the reaction Ni(CH2CHCH2)2* → Ni(CH2CHCH2)* + CH2CHCH2* on Ni/Si-terminated NiSi(111) precovered with 2.6 H per nm², 1.16 nm² cell by rev-vdW-DF2 (remark: the layer rearranges into a higher form than its reference, and a lower one may exist) -> length of the breaking Ni-C bond in the transition state 2.22 Å, TS imaginary mode frequency with a frozen slab (absolute value) 124 cm^-1, net charge on the adsorbate at the saddle point (Bader partitioning) -1.27 e, ΔZPE‡ (forward) -0.05 eV
Ni(acac)2(a) + O(a) = Ni(acac)(a) + CH₃C(O)₂CHC(CH₃)O(a) on Ni(111), acac: acetylacetonate by rev-vdW-DF2 -> length of the breaking Ni-C bond in the transition state 3.57 Å, transition-state C–O distance for the bond being formed 1.70 Å, TS imaginary mode frequency with a frozen slab (absolute value) 355 cm^-1, net charge on the adsorbate at the saddle point (Bader partitioning) -1.71 e, ΔZPE‡ (forward) -0.01 eV
reaction Ni(EtCp)2* → Ni(EtCp)* + (EtCp)* on Al/Ni-terminated NiAl(110) precovered with 1.8 CH3CH(CH2)CH3 per nm², simulation cell of 1.64 nm² in the surface plane by rev-vdW-DF2 (remark: DFT didn't follow the whole path) -> length of the breaking Ni-C bond in the transition state 2.10 Å, TS imaginary mode frequency with a frozen slab (absolute value) 34 cm^-1, net charge on the adsorbate at the saddle point (Bader partitioning) -0.15 e, ΔZPE‡ (forward) -0.05 eV